Computed values

## Ru3Co5 (Cmm2), neutral Co vacancy (next to 6 Co and 6 Ru), 32-atom cell, Ru-rich
DFT (PBEsol) results
formation energy: 2.24 eV

## In₄Au₃Sb₂ (P3m1, trigonal), neutral interstitial indium, 36-atom cell, from the pure elements
r2SCAN+D4 results
remark: doubtful: it includes the strain energy of another functional's geometry
formation energy: 1.46 eV

## Mg2CdHg4Te7 (Cm), neutral Te interstitial, 42-atom cell, from the pure elements
SevenNet-l3i5 (machine-learned potential) results
formation energy: 1.08 eV

## Ba2Sr7 (P-3m1), neutral Ba vacancy, 36-atom cell, Ba-rich
DFT-LDA results
remark: doubtful: it includes the strain energy of another functional's geometry
formation energy: 2.04 eV

## W₄YO₁₂ (I4/mmm, tetragonal), neutral interstitial yttrium, 34-atom cell, from the pure elements
r2SCAN meta-GGA results
remark: doubtful
formation energy: -3.66 eV

## InY₂LaO (P4/mmm, tetragonal), neutral boron in an interstitial position, 30-atom cell, from the pure elements
r2SCAN meta-GGA results
formation energy: 0.34 eV

## CuGePSe (R3m), neutral P-on-Se antisite, 28-atom cell, from the pure elements
DFT (PBEsol) results
formation energy: 0.51 eV

## ordered Ta₀.₂₅Nb₀.₇₅C (Pm3̄m, cubic), neutral niobium vacancy, 32-atom cell, from the pure elements
r2SCAN meta-GGA results
remark: doubtful
formation energy: 4.53 eV

## Bi₄La₈SbTe₃ (R3̄m, rhombohedral), neutral bismuth vacancy (site 2 of 2), 32-atom cell, from the pure elements
HSE06 hybrid DFT results
remark: doubtful: it includes the strain energy of another functional's geometry
formation energy: 3.64 eV

## MgYAg6 (C2/m), neutral Ag vacancy (next to 8 Ag, 3 Mg and 1 Y), 32-atom cell, from the pure elements
r2SCAN meta-GGA results
formation energy: 0.81 eV

## Nb₂TaP₃ (Cm, monoclinic), neutral hydrogen in an interstitial position, 48-atom cell, from the pure elements
HSE06 hybrid DFT results
remark: doubtful: it includes the strain energy of another functional's geometry
formation energy: -0.09 eV

## Cu₄Pd₈La (C2/m, monoclinic), neutral palladium-on-copper antisite defect, 26-atom cell, from the pure elements
HSE06 hybrid DFT results
remark: doubtful: it includes the strain energy of another functional's geometry
formation energy: 0.35 eV

## Hf3Ta2C5 (C2/m), neutral C vacancy (site 2 of 3), 30-atom cell, from the pure elements
MS1 results
remark: doubtful: it includes the strain energy of another functional's geometry
formation energy: 0.58 eV

## PtY₂N₂ (I4/mmm, tetragonal), neutral platinum-on-yttrium antisite defect, 25-atom cell, from the pure elements
r2SCAN+SOC results
remark: doubtful: it includes the strain energy of another functional's geometry
formation energy: 6.75 eV

## Zn₂HgS₂Te (P3m1, trigonal), neutral sulfur-on-mercury antisite defect, 24-atom cell, from the pure elements
AM05 results
remark: doubtful: it includes the strain energy of another functional's geometry
formation energy: 2.25 eV

## AlSc₄YN₆ (P2/m, monoclinic), neutral scandium vacancy (site 2 of 2), 24-atom cell, from the pure elements
MACE-MPA-0+D3(BJ) (machine-learned potential) results
formation energy: 8.35 eV

## Sn₄Ti₆Hf (R3̄m, rhombohedral), neutral hafnium vacancy, 44-atom cell, from the pure elements
PET-OMat-S (machine-learned potential) results
formation energy: 1.97 eV

## Ag2CuAlSe4 (I-4), neutral O interstitial, 32-atom cell, from the pure elements
SOGGA results
remark: doubtful: it includes the strain energy of another functional's geometry
formation energy: -1.24 eV

## Al₅GaPAs₅ (R3, rhombohedral), neutral arsenic vacancy (site 3 of 3), 24-atom cell, from the pure elements
DFT-LDA results
remark: doubtful: it includes the strain energy of another functional's geometry
formation energy: 4.08 eV

## AlGaNiRu (Pmmm, orthorhombic), neutral ruthenium-on-nickel antisite defect, 32-atom cell, from the pure elements
PET-OMat-S (machine-learned potential) results
formation energy: 0.11 eV

## ZnInScSe₃ (Cmcm, orthorhombic), neutral indium-on-zinc antisite defect, 36-atom cell, from the pure elements
PET-MAD-S 1.6 (machine-learned potential) results
formation energy: 1.18 eV

## CuLi₂As (P3̄m1, trigonal), neutral lithium vacancy (site 2 of 2), 32-atom cell, from the pure elements
OFR2 results
remark: doubtful: it includes the strain energy of another functional's geometry
formation energy: 0.81 eV

## Ti2RhPtCu2Al2 (P-4m2), neutral Pt vacancy, 32-atom cell, from the pure elements
HSE06 hybrid DFT results
remark: doubtful: it includes the strain energy of another functional's geometry
formation energy: 3.86 eV

## Zr₈Ge₂C₃N₃ (P3̄m1, trigonal), neutral zirconium vacancy (next to 6 N), 48-atom cell, from the pure elements
MS-B86bl results
remark: doubtful: it includes the strain energy of another functional's geometry
formation energy: 3.21 eV

## Zr2RhPt3Si4 (P-4m2), neutral Si vacancy (site 3 of 3), 40-atom cell, from the pure elements
r2SCAN meta-GGA results
formation energy: 3.48 eV

## AcNaTe₂ (R3̄m, rhombohedral), neutral sodium vacancy, 28-atom cell, from the pure elements
MACE-MPA-0 (machine-learned potential) results
formation energy: 1.89 eV

## RhIr₅Hf₆ (P1̄, triclinic), neutral interstitial hafnium, 24-atom cell, from the pure elements
DFT (PBEsol) results
formation energy: 5.28 eV

## Zn₆Ni (Cmcm, orthorhombic), neutral zinc vacancy (next to 2 Ni and 7 Zn), 28-atom cell, Ni-rich
rVV10 results
remark: doubtful: it includes the strain energy of another functional's geometry
formation energy: 0.76 eV

## NiRh₂YSi₂ (Imma, orthorhombic), neutral yttrium vacancy, 36-atom cell, from the pure elements
r2SCAN meta-GGA results
formation energy: 3.69 eV

## In₉Mg₂Sr₃ (C2/m, monoclinic), neutral boron in an interstitial position, 28-atom cell, from the pure elements
r2SCAN meta-GGA results
formation energy: 1.76 eV

## NpS (Fm-3m), neutral S interstitial, 32-atom cell, S-rich
DFT (PBEsol) results
remark: doubtful
formation energy: 1.46 eV

## Ti3Hf2C2N3 (R-3m), neutral C vacancy, 40-atom cell, from the pure elements
DFT (PBEsol) results
formation energy: 1.26 eV